DFT results

- SrYbF5 (space group C2/c): r²SCAN Yb magnetic moment 0.97 Bohr magnetons
- K$_2$LiCrSe$_4$ (space group Fddd): r2SCAN+rVV10 Cr magnetic moment 1.33 Bohr magnetons, Se magnetic moment -0.07 Bohr magnetons
- Gd2CBr (space group P63/mmc): r²SCAN Gd magnetic moment 7.05 Bohr magnetons, C magnetic moment -0.22 Bohr magnetons
- FeCu$_5$Ga$_2$ (space group P4/mmm): r²SCAN Fe magnetic moment 2.74 Bohr magnetons